Task: estimate the LDA result for Sc$_{3}$Rh$_{2}$Pt in P4/mmm (remark: doubtful: the k-mesh, or the interpolation on it, may be too coarse).
Answer: volume 16 Å³/atom